Hg2STe (R-3m, no. 166) (lattice fixed to that of In2TeS) was studied in PBEsol, where its average nearest-neighbour interatomic distance equals 2.888 Å and its ⟨d⟩ from the Hg site to its 6 NNs equals 2.933 Å.
B2 AlRu (Pm-3m, no. 221) (lattice fixed to that of TiRu) was studied in PBEsol, where its average nearest-neighbour interatomic distance equals 2.638 Å and its ⟨d⟩ from the Al site to its 8 NNs equals 2.638 Å.
Within PBEsol, Al2Ge2Ni7 (P-6m2, no. 187) (-2.25% biaxial strain in (0001), no Poisson relaxation) is found to have an average nearest-neighbour interatomic distance of 2.321 Å, a shortest Ni–neighbor distance in the first coordination shell of 2.221 Å and a longest Ni–neighbour distance in the first coordination sphere of 2.621 Å.
MoN2W (Imm2, no. 44) (ε = +1% along [010], all other strain components zero) was studied in PBEsol, where its average nearest-neighbour interatomic distance equals 2.172 Å, its shortest N–neighbor distance in the first coordination shell equals 2.168 Å and its longest N–neighbour distance in the first coordination sphere equals 2.188 Å.
KLaO6Ti2 (P4/mmm, no. 123) (+3% biaxial strain in (100), no Poisson relaxation) was studied in LDA, where its average nearest-neighbour interatomic distance equals 2.115 Å, its shortest K–neighbor distance in the first coordination shell equals 2.765 Å and its longest K–neighbour distance in the first coordination sphere equals 2.938 Å.
B8FeMg3 (Cmmm, no. 65) (+1.5% biaxial strain in (001), no Poisson relaxation) was studied in PBE, where its average nearest-neighbour interatomic distance equals 1.973 Å, its shortest B–neighbor distance in the first coordination shell equals 1.724 Å and its longest B–neighbour distance in the first coordination sphere equals 1.811 Å.
Within PBEsol, Hf2Zr2CN3 (Imm2) (+2% biaxial strain in the (010) plane, other dimensions held) is found to have an average nearest-neighbour interatomic distance of 2.269 Å, a shortest C–neighbor distance in the first coordination shell of 2.251 Å and a longest C–neighbour distance in the first coordination sphere of 2.319 Å.
Ba2O9SrTi3 (Cmmm, no. 65) (ε = +2.4% along [100], all other strain components zero) was studied in r²SCAN, where its average nearest-neighbour interatomic distance equals 2.154 Å, its shortest Ti–neighbor distance in the first coordination shell equals 1.984 Å and its longest Ti–neighbour distance in the first coordination sphere equals 2.034 Å.
FeMn2Te3 (R-3c, no. 167) (+3% biaxial strain in (0001), no Poisson relaxation) was studied in PBEsol, where its average nearest-neighbour interatomic distance equals 2.646 Å, its shortest Te–neighbor distance in the first coordination shell equals 2.732 Å and its longest Te–neighbour distance in the first coordination sphere equals 2.812 Å.
A two-dimensional structure of SSeSn was studied in PBEsol, where its average nearest-neighbour interatomic distance equals 2.623 Å, its height difference Δz between the highest and lowest atoms equals 3.061 Å, its cell parameter a equals 3.720 Å and its ⟨d⟩ from the Sn site to its 6 NNs equals 2.638 Å.
Within PBEsol, Pb2ZrNbO6 (P4/mmm) (+2.4% shear strain between [110] and [001]) (remark: doubtful: the cells may differ in a second way, such as a distortion that only some of them made, so their differences needn't come from the stated change) is found to have an average nearest-neighbour interatomic distance of 2.147 Å, a shortest Pb–neighbor distance in the first coordination shell of 2.623 Å and a longest Pb–neighbour distance in the first coordination sphere of 3.163 Å.
Within PBE+D3(BJ), Mo2Se8TaW (Pmm2, no. 25) (shear strain of +3.38% between the [100] and [001] directions) is found to have an average nearest-neighbour interatomic distance of 2.532 Å, a shortest W–neighbor distance in the first coordination shell of 2.529 Å and a longest W–neighbour distance in the first coordination sphere of 2.552 Å.